Task: estimate the r2SCAN+rVV10 result for the β-SeO2(110) surface (space group #26).
Answer: ionization potential 7.78 eV

Task: estimate the r2SCAN+rVV10 result for orthorhombic AgPbF3 (space group #62).
Answer: volume 17.0 Å³/atom

Q: What does r2SCAN give for rhombohedral AuInAl (space group #166)?
A: The density is 9.06 g/cm³, the energy above competing phases is 40 meV/atom, the cohesive energy is 3.50 eV/atom and the states at Fermi level is 0.28 per eV per atom.

Q: What does Boltzmann equation in the hybrid HSE06 give for orthorhombic ErWB4 (space group #55) (temperature: 300)?
A: The mean lattice thermal conductivity at 300 K by the Boltzmann equation in HSE06 is 40.34 W/(m K), the lattice thermal conductivity in its worst direction at 300 K by the Boltzmann equation in HSE06 is 34.62 W/(m K), the ratio of the best direction's lattice thermal conductivity to the worst's at 300 K by the Boltzmann equation in HSE06 is 1.34, the mean width of the phonons, as a share of their frequency, at 300 K by the Boltzmann equation in HSE06 is 0.32 % and the share of the lattice thermal conductivity that is tunnelling between modes at 300 K by the Boltzmann equation in HSE06 is 0.63 %.

Task: estimate the r2SCAN+rVV10 result for monoclinic AgAuSiSe3 (space group #9).
Answer: magnetic moment 0.00 μB/atom

Q: What does HSE06 give for triclinic Y7Ac8ScO24 (space group #2)?
A: The calculated band gap with spin-orbit coupling is 5.85 eV.

Q: What does vdW-DF3-opt2 give for orthorhombic Nd2Ge3Te5Se5 (space group #31) (remark: 4f moments left out)?
A: The magnetic moment is 0.00 μB/atom.

Task: estimate the vdW-DF-cx result for trigonal Bi2In2Te5 (space group #164).
Answer: volume 31.9 Å³/atom

Task: estimate the phonons at Γ and the response to a field (r2SCAN+rVV10) result for orthorhombic ordered Cd0.5Zn0.5Sb (space group #29) (temperature: 600, bands: hse06, carriers: holes, doping: 19).
Answer: static permittivity, as AMSET was given it 30.5 and polar phonon's effective energy 9 meV

Q: What does r2SCAN+rVV10 give for ZrNb5InSb (space group Pmm2)?
A: The magnetic moment is 0.00 μB/atom.

Task: estimate the r2SCAN, by a search for non-collinear orders result for hexagonal Re3Mn (space group #194).
Answer: net moment with spins free to turn 0.00 μB per formula unit

Q: What does r2SCAN+rVV10 give for GaGe2As (space group R3m)?
A: The bulk modulus is 73 GPa.

Q: What does r2SCAN give for the tetragonal TlZn2AuTe4(100) surface (space group #121) (remark: perhaps lowered by a distortion)?
A: The surface energy is 0.25 J/m2.

Task: estimate the HSE06 result for Ga2Se5 (space group C2).
Answer: formation energy -0.48 eV/atom

Task: estimate the r2SCAN result for MgZr3O (space group Cmcm).
Answer: phonon-limited resistivity at 300 K along the best direction 29.08 μΩ cm

Task: estimate the r2SCAN+U+rVV10 result for Co2(TeO3)Cl2 (space group P21/m).
Answer: shear modulus 24 GPa and Young's modulus 63 GPa

Task: estimate the r2SCAN result for tetragonal K3IrB (space group #129).
Answer: density 2.57 g/cm³, energy above competing phases 33 meV/atom, cohesive energy 3.31 eV/atom and states at Fermi level 0.46 per eV per atom

Q: What does r2SCAN give for cubic TbPoF (space group #198)?
A: The shear modulus is 20 GPa and the Young's modulus is 54 GPa.

Q: What does HSE06 give for rhombohedral LiBiSe2 (space group #166)?
A: The least vertical distance from the electrons' band to the next, near its edge, in HSE06, up to 5 eV is 1.69 eV.

Q: What does r2SCAN give for the orthorhombic MgCrRhS4(211) surface (space group #74) (remark: may be polar)?
A: The surface energy is 0.98 J/m2.

Task: estimate the r2SCAN result for the hexagonal Pd2Be17(10-11) surface (space group #187).
Answer: surface energy 1.79 J/m2

Task: estimate the r2SCAN result for the tetragonal ZnH2(221) surface (space group #136).
Answer: surface energy 0.26 J/m2

Q: What does PBEsol give for trigonal ZnGaAl (space group #156)?
A: The formation energy is 0.03 eV/atom.

Q: What does r2SCAN give for tetragonal SmAgBi2 (space group #129)?
A: The logarithmic mean energy of the phonons that couple in r2SCAN is 8.0 meV, the London penetration depth without defects in r2SCAN is 48 nm, the coherence length without defects in r2SCAN is 8447 nm and the product of λ and the phonons' mean square energy in r2SCAN is 36 meV².

Q: What does HSE06 give for triclinic CrWO4 (space group #2)?
A: The calculated band gap is 1.47 eV.

Q: What does Boltzmann transport at a constant relaxation time (r2SCAN's bands fitted to HSE06's, with spin-orbit coupling) give for orthorhombic TlBiS4 (space group #54) (temperature: 900, bands: hse06)?
A: The Seebeck coefficient without doping at 900 K is 59 μV/K.

Task: estimate the r2SCAN+rVV10 result for MgCd3Ge2Te3Se3 (space group R3m).
Answer: formation energy -0.56 eV/atom

Task: estimate the r2SCAN result for rhombohedral Ga4BiSb3 (space group #160).
Answer: density 5.98 g/cm³, energy above competing phases 5 meV/atom, cohesive energy 2.84 eV/atom and states at Fermi level 0.00 per eV per atom

Q: What does r2SCAN with the coupling to phonons give for rhombohedral TiMo2C2 (space group #166)?
A: The Sommerfeld coefficient γ in r2SCAN is 12.79 mJ/(mol K²).

Q: What does r2SCAN give for the cubic DyMgPdAg(111) surface (space group #216)?
A: The surface energy is 1.18 J/m2.

Task: estimate the r2SCAN result for monoclinic Al3BS6 (space group #4).
Answer: calculated band gap 3.25 eV

Q: What does r2SCAN give for orthorhombic YTiRuO6 (space group #31)?
A: The largest atomic moment is 1.34 μB, the magnetisation is 0.00 T and the lead of parallel spins over the best other order is -146 meV per magnetic atom.